Compound; Symmetry; System; Functional; Remark; Result
amorphous SiO2 with 4.1 OH per nm²; -; "reaction O-H* + Ru(tmm)(CO)3 → O-Ru(CO)3(tmm·H)* (Ru(tmm)(CO)3 = tricarbonyl(trimethylenemethane)ruthenium) at a full inhibitor layer of 2,2,6,6-tetramethyl-3,5-heptanedione (enol) (bound by Hthd + OH* → C11H19O2* + H2O; 1.4 per nm²), less one molecule per cell,, 1.45 nm² cell"; r2SCAN+rVV10; "one patch of a glass that a learned potential made; the slab has a lower form"; "transition-state Bader charge of the reacting O atom -1.52 e; transition-state Bader charge of the reacting H atom 0.27 e; transition-state Bader charge of the reacting Ru atom 0.96 e; transition-state Bader charge of the reacting C atom -0.20 e"
InGaZnO4 (amorphous, low density, 5.24 g/cm³); -; "O atom (of a hydroxyl; neighbours In at 2.02 Å (which has 4 O), In at 2.12 Å (5 O); H at 0.996 Å; 1.0 Å from the defect) at interstitial H (charge +1; as a hydroxyl; nearest metals Zn at 2.4 Å, In at 2.5 Å, In at 2.7 Å, In at 2.7 Å and Zn at 3.6 Å)"; r2SCAN; "not checked against measurements; a learned potential made the glass; without the cell's charged background, about 0.2 eV higher per unit of positive charge; with the core hole its sign may differ"; "O 1s binding energy shift without final-state effects, relative to the O average in the defect-free film 0.49 eV; initial-state O 1s core-level binding energy shift relative to the same atom in the defect-free structure 1.12 eV"
monoclinic HfO2; P21/c; W on Hf's site, charge -1, spin 3/2, about C1 symmetry, nucleus: Hf with 7 O at 2.05 to 2.26 Å, 3.37 Å from the atom with the most spin; r2SCAN on HSE06 geometries; "hardly checked against measurements for such a metal; the isotropic part lacks core polarization"; "¹⁷⁷Hf isotropic hyperfine parameter a_iso 5.20 MHz; dipolar ¹⁷⁷Hf hyperfine coupling constant T (A∥ = a_iso + 2T) -0.14 MHz"